Computed values

Compound	Case	Functional	Remark	¹¹⁵In isotropic hyperfine coupling constant [MHz]	Principal value of A(¹¹⁵In) with the smallest magnitude [MHz]	Principal value of A(¹¹⁵In) with the second-largest magnitude [MHz]	Largest-magnitude eigenvalue of the In-115 hyperfine matrix [MHz]
amorphous InGaZnO4 (cooled at 270 K/ps)	In atom (neighbours O at 2.03, 2.07, 2.11, 2.32 and 2.49 Å; nearest metal Zn at 3.14 Å; 4.53 Å from the defect) at an O vacancy (charge +1; the missing O was bonded to 1 In and 2 Zn; nearest metals Zn at 1.7 Å, In at 1.9 Å, Zn at 2.3 Å, In at 3.3 Å and Zn at 3.3 Å)	LAK on r2SCAN geometries	not checked against measurements; a learned potential made the glass; it may ionize in a larger cell; the isotropic part lacks core polarization; this form is never the stable one in HSE06	47.6	46.8	47.2	48.8